Calculated properties

compound; space group; case; functional; result
Ga3Al2PAs4; R3m; -; mTASK; me* 0.20 m_e
HfN2OZr; I4mm, #107; [110] axis strained uniaxially by +0.5%; hybrid DFT (HSE06); calculated minimum direct band gap 2.936 eV
As2Mg2Sr; I4/mmm, #139; -; hybrid DFT (HSE06); "mass density 3.906 g/cc; average nearest-neighbor distance ⟨dNN⟩ 2.824 Å; cell length a 4.245 Å; c 13.49 Å; average distance from the As site to its 4 nearest neighbors 2.658 Å"
BaHf2As2; I4/mmm; -; DFT (r2SCAN); "mean density of states in a window of roughly ±0.2 eV centred on EF 0.662 states/eV per atom; ħω_p (directional average) 3.957 eV; ωp (basal plane) 4.039 eV; ħω_p,c 3.788 eV; orientationally averaged ρλ figure of merit 15.57 10⁻¹⁶ Ω m²; ab-plane ρ × λ 14.61 10⁻¹⁶ Ω m²"